Calculated properties

When a freestanding Hf₀.₅Zr₀.₅O₂ membrane with (110) faces and 7 cation layers, derived from the tetragonal P42/nmc polymorph (indexed on a 3.6 × 3.6 × 5.2 Å cell, Hf and Zr in alternate planes, bare) is calculated with HSE06 on r²SCAN+rVV10 geometries (remark: not checked against measurements; the film left that phase as it relaxed, and what it became depends on the search), the slab energy in excess of the bulk crystal divided by the total area of both surfaces is 1.003 J m⁻² and the magnitude of the vacuum-level step across the film is 0.07 eV.